| compound | system | functional | remark | result |
|---|---|---|---|---|
| a free-standing (001) film of 6 cation layers cut from monoclinic (P21/c) HfO2 | with 1 × (O replaced by 2 F) on each face per 26 Å² cell | HSE06 on r2SCAN+rVV10 geometries | not checked against measurements | surface energy per unit area (mean of both faces, relative to the crystal and free HF and H2O at 0 K) 0.0 J m-2; ΔE vs. bulk m-phase (P21/c) and free HF and H$_2$O at 0 K -4.8 meV per cation; ΔE$_{rxn}$ per O exchanged for 2 F (clean-slab reference, HF consumed, H$_2$O formed, negative if favored) -2.681 eV; absolute electrostatic potential energy difference between the vacuum regions on either side of the slab 0.00 eV; ionization energy shift with respect to the bare film (referenced to the bulk band edge, average of both faces) -0.06 eV |
| unsupported (101) nanosheet comprising 5 cationic layers of t-ZrO$_2$ (P42/nmc) | indexed with a = 3.6 Å, b = 3.6 Å, c = 5.2 Å, O adatoms in a peroxo configuration, 1 per 45 Å² cell on each face | LDA on r2SCAN+rVV10 geometries | not checked against measurements | surface energy per unit area (mean of both faces, relative to the crystal and free O2 at 0 K) 1.3 J m-2; energy measured from the monoclinic (P21/c) bulk and a reservoir of free O$_2$ at 0 K 410.5 meV per cation; parent bulk phase energy with the monoclinic (P21/c) bulk set to zero 54.7 meV per cation; energy to add oxygen from O$_2$ to the adsorbate-free film as peroxide, per added atom (negative if downhill) -0.446 eV; absolute electrostatic potential energy difference between the vacuum regions on either side of the slab 0.00 eV |